Compound; Space group; System; Functional; Calculated band gap [eV]; measured
Sr2Ca2SbBiO; I4mm; +2% axial strain along [001] at fixed cross-section; r2SCAN+D4+SOC; 0.77; -
Fr2K6Te3Se; Fmm2; -; HSE; 2.38; -
TiCo2Al; Fm-3m; on the lattice of TiAg2Al; WC; 0.00; -
IrAlF6; R-3; -; r2SCAN+SOC; 2.47; -
Sc3Pd2Au; P4/mmm; on the lattice of Sc3Pd2Cu; SG4; 0.00; -
BeZnCd4S6; Cm; -; MS0; 2.23; -
Ir5Pt; Cmmm; +2% biaxial strain in the (001) plane; HSE12s; 0.00; -
BaGeO3; P212121; -; DD-RSH-CAM; 7.64; -
LaAuF6; Fm-3m; -; r²SCAN; 0.00; -
Pb2Cd2SeSTe2; Pm; -; r²SCAN; 0.53; -
NaScS2; R-3m; on the lattice of NaAlS2; HSE; 2.14; -
K2MgHfTe4; I-42m; -; HSE; 2.60; -
Ba2CoAgN; P4/mmm; -; TM; 0.00; -
BaCu3O4; Cmmm; -; r²SCAN; 0.48; -
PdNiGe; P4/nmm; uniaxial strain ε = +1% along [110]; HSE; 0.00; -
Pb2Ti3O8; C2/m; +1.5% biaxial strain in the (010) plane, other dimensions held; LDA+U; 2.21; -
GaSeI; P21/m; -; DD-RSH-CAM; 2.34; -
BaCdTiSe4; P4/nbm; on the lattice of BaZnTiSe4; r²SCAN; 1.78; -
Pb2Cd2SSe3; Pm; -; LDA; 0.27; -
pseudobrookite-type Al2TiO5; -; -0.75% (100) biaxial strain; r²SCAN; 3.43; -
Na2Mg2Si2O7; P-31m; -; LAK; 5.00; -
Hg4CdSe2Te3; Imm2; -; SOGGA; 0.00; -
MnFe2Co3; P4/mmm; -1.2% biaxial strain in the (110) plane; TM; 0.00; -
chalcopyrite CuInS2; -; -; HSE; 1.22; band gap 1.53 eV (chalcopyrite, 300 K)